First-principles data

Task: estimate the r²SCAN result for orthorhombic Nb1 V6 W5 (Immm).
Answer: optical reflectivity R at 450 nm 56 %, optical reflectivity R at 550 nm 56 %, optical reflectivity R at 633 nm 55 % and optical reflectivity R at 650 nm 55 %

Task: estimate the r²SCAN result for CrCoRuGa (F-43m).
Answer: optical reflectivity R at 450 nm 54 %, optical reflectivity R at 550 nm 59 %, optical reflectivity R at 633 nm 56 % and optical reflectivity R at 650 nm 56 %

Task: estimate the r²SCAN result for tetragonal Ca1 Ga2 Ir2 (I4/mmm).
Answer: optical reflectivity R at 450 nm 57 %, optical reflectivity R at 550 nm 60 %, optical reflectivity R at 633 nm 60 % and optical reflectivity R at 650 nm 59 %

Task: estimate the r²SCAN result for hexagonal Mn1 Rh1 Si1 (P6̄2m).
Answer: optical reflectivity R at 450 nm 49 %, optical reflectivity R at 550 nm 45 %, optical reflectivity R at 633 nm 49 % and optical reflectivity R at 650 nm 50 %

Task: estimate the r²SCAN result for orthorhombic Ge1 Pd2 Rh1 (Fmmm).
Answer: optical reflectivity R at 450 nm 57 %, optical reflectivity R at 550 nm 60 %, optical reflectivity R at 633 nm 60 % and optical reflectivity R at 650 nm 60 %

Q: What does r²SCAN give for rhombohedral Al2 Pt7 Sr3 (R3̄m)?
A: The optical reflectivity R at 450 nm is 57 %, the optical reflectivity R at 550 nm is 60 %, the optical reflectivity R at 633 nm is 57 % and the optical reflectivity R at 650 nm is 58 %.

Task: estimate the r²SCAN result for orthorhombic Ag1 Ga2 Zn6 (Immm).
Answer: optical reflectivity R at 450 nm 74 %, optical reflectivity R at 550 nm 73 %, optical reflectivity R at 633 nm 70 % and optical reflectivity R at 650 nm 70 %

Q: What does r²SCAN give for trigonal Al4 Pr3 Si6 (P3̄m1)?
A: The optical reflectivity R at 450 nm is 48 %, the optical reflectivity R at 550 nm is 47 %, the optical reflectivity R at 633 nm is 48 % and the optical reflectivity R at 650 nm is 48 %.

Q: What does r²SCAN give for cubic Mn1 Ti1 (Pm3̄m)?
A: The optical reflectivity R at 450 nm is 47 %, the optical reflectivity R at 550 nm is 44 %, the optical reflectivity R at 633 nm is 44 % and the optical reflectivity R at 650 nm is 44 %.

Task: estimate the r2SCAN+rVV10 result for La3GeS2 (P-3m1).
Answer: optical reflectivity R at 450 nm 29 %, optical reflectivity R at 550 nm 27 %, optical reflectivity R at 633 nm 30 % and optical reflectivity R at 650 nm 30 %

Q: What does r²SCAN give for hexagonal Cu6 La2 Y1 (P6/mmm)?
A: The optical reflectivity R at 450 nm is 43 %, the optical reflectivity R at 550 nm is 61 %, the optical reflectivity R at 633 nm is 78 % and the optical reflectivity R at 650 nm is 79 %.

Task: estimate the r2SCAN+rVV10 result for orthorhombic Si1 Te3 Y4 (Cmmm).
Answer: optical reflectivity R at 450 nm 26 %, optical reflectivity R at 550 nm 31 %, optical reflectivity R at 633 nm 32 % and optical reflectivity R at 650 nm 31 %

Q: What does r²SCAN give for monoclinic Cu2 Pd6 Sn1 (C2/m)?
A: The optical reflectivity R at 450 nm is 59 %, the optical reflectivity R at 550 nm is 65 %, the optical reflectivity R at 633 nm is 67 % and the optical reflectivity R at 650 nm is 67 %.

Q: What does r2SCAN+rVV10 give for Sb3As (R-3m)?
A: The optical reflectivity R at 450 nm is 94 %, the optical reflectivity R at 550 nm is 94 %, the optical reflectivity R at 633 nm is 94 % and the optical reflectivity R at 650 nm is 94 %.

Q: What does r²SCAN give for rhombohedral Al7 La3 Pd2 (R3̄m)?
A: The optical reflectivity R at 450 nm is 61 %, the optical reflectivity R at 550 nm is 58 %, the optical reflectivity R at 633 nm is 59 % and the optical reflectivity R at 650 nm is 58 %.

Q: What does r²SCAN give for LaRh2Ge2 (P4/nmm)?
A: The optical reflectivity R at 450 nm is 43 %, the optical reflectivity R at 550 nm is 44 %, the optical reflectivity R at 633 nm is 49 % and the optical reflectivity R at 650 nm is 51 %.

Q: What does r²SCAN give for cubic Al1 Au1 Sr1 (P2₁3)?
A: The optical reflectivity R at 450 nm is 56 %, the optical reflectivity R at 550 nm is 58 %, the optical reflectivity R at 633 nm is 59 % and the optical reflectivity R at 650 nm is 59 %.

Q: What does r²SCAN give for orthorhombic Zn1 Zr1 (Pnma)?
A: The optical reflectivity R at 450 nm is 54 %, the optical reflectivity R at 550 nm is 52 %, the optical reflectivity R at 633 nm is 53 % and the optical reflectivity R at 650 nm is 53 %.

Task: estimate the r²SCAN result for orthorhombic Co1 Hf2 (Pnma).
Answer: optical reflectivity R at 450 nm 53 %, optical reflectivity R at 550 nm 49 %, optical reflectivity R at 633 nm 51 % and optical reflectivity R at 650 nm 53 %

Q: What does r²SCAN give for tetragonal ordered LaPt₂Ge₀.₅Si₁.₅ (P4̄m2)?
A: The optical reflectivity R at 450 nm is 42 %, the optical reflectivity R at 550 nm is 42 %, the optical reflectivity R at 633 nm is 53 % and the optical reflectivity R at 650 nm is 53 %.

Q: What does r²SCAN give for tetragonal Co2 Fe1 Pt1 (I4̄m2)?
A: The optical reflectivity R at 450 nm is 60 %, the optical reflectivity R at 550 nm is 61 %, the optical reflectivity R at 633 nm is 62 % and the optical reflectivity R at 650 nm is 62 %.

Task: estimate the r²SCAN result for Ca3Ni2As3 (Cmcm).
Answer: optical reflectivity R at 450 nm 30 %, optical reflectivity R at 550 nm 30 %, optical reflectivity R at 633 nm 31 % and optical reflectivity R at 650 nm 34 %

Task: estimate the r²SCAN result for CuAuSn3 (P-1).
Answer: optical reflectivity R at 450 nm 76 %, optical reflectivity R at 550 nm 77 %, optical reflectivity R at 633 nm 81 % and optical reflectivity R at 650 nm 81 %

Q: What does r²SCAN give for tetragonal Ni2 Sn1 Tm2 (P4/mbm)?
A: The optical reflectivity R at 450 nm is 51 %, the optical reflectivity R at 550 nm is 55 %, the optical reflectivity R at 633 nm is 57 % and the optical reflectivity R at 650 nm is 57 %.